conversion of adsorbed CH2C(CH)C(CH2)O and adsorbed oxygen into adsorbed CH2C(C)C(CH2)O and adsorbed OH on Ru(10-11) by harmonic transition-state theory on rev-vdW-DF2 (remark: this method missed its lab check on barriers) -> lg(kf/s⁻¹) at 200 °C, site-normalised, unit coverages -1.3, lg(kf/s⁻¹) at 300 °C, site-normalised, unit coverages 1.2, lg(kf/s⁻¹) at 400 °C, site-normalised, unit coverages 3.0, log10 of the reverse rate coefficient in s⁻¹ per surface site at 300 °C, for unit coverages of the reacting species 1.6